We ran r2SCAN+rVV10 on a freestanding (111)-oriented HfO$_{2}$ thin film 5 cation layers thick, cut from the ferroelectric orthorhombic Pca2_1 phase (polar axis along c, 3 HCl adsorbed on each surface per 45 Å² cell) (remark: not checked against measurements) and found that its average bond length d$_{avg}$ of Cl coordinated to 2 metal atoms at the surface with positive polarization charge is 2.71 Å and its ⟨q$_{Bader}$⟩ of Cl_2c at the positive polar surface is -0.70 e.